{"formula": "Al", "sg": "Fm-3m", "case": "suspended (111)-oriented film, 2.99 nm in thickness,, 13-layer slab", "xc": "RPBE on rescaled r2SCAN geometries", "density of states at the Fermi level [states/(eV atom)]": 0.379}
{"formula": "Ir", "sg": "Fm-3m", "case": "suspended (100)-oriented film, 1.16 nm in thickness,, slab of 6 atomic layers, ordered N adlayer (6.7 atoms/nm²) on the top surface", "xc": "RPBE on rescaled r2SCAN geometries", "density of states at the Fermi level (per atom of the conductor) [states/(eV atom)]": 1.26}
{"formula": "Al1 Ir1", "sg": "Pm-3m", "case": "free-standing [100] nanowire (d = 1.17 nm), Al12Ir12 per period, 24 atoms in total", "xc": "PBEsol + non-self-consistent spin-orbit coupling on rescaled r2SCAN geometries", "density of states at the Fermi level [states/(eV atom)]": 0.400}
{"formula": "Rh", "sg": "Fm-3m", "case": "free-standing [100] nanowire (d = 0.43 nm), 4 atoms per unit cell", "xc": "PBEsol on rescaled r2SCAN geometries", "density of states at the Fermi level [states/(eV atom)]": 3.62}